DFT results

α-quartz GeO2 (P3121), Ca migration by the interstitial mechanism, path: the lowest for long-range travel along one line, charge +2 by DFT-r2SCAN (remark: not checked against measurements) → migration energy Em at ΔV/V0 = -1.5% (hydrostatic) 0.243 eV, migration energy Em at ΔV/V0 = +1.5% (hydrostatic) 0.234 eV, hopping barrier for (001) biaxial strain of -2% 0.251 eV, hopping barrier for (001) biaxial strain of +2% 0.206 eV, migration energy at -1% strain under uniaxial stress along [100], most favorable orientation 0.281 eV, migration energy at +1% strain under uniaxial stress along [100], most favorable orientation 0.207 eV